{"compound": "Lu2SO2", "space_group": "Ima2, #46", "method": "r2SCAN+D3(BJ)", "remark": "doubtful: it includes the strain energy of another functional's geometry", "formation energy referenced to the R-3c phases of Lu2S3 and Lu2O3 [meV per atom]": 49.82}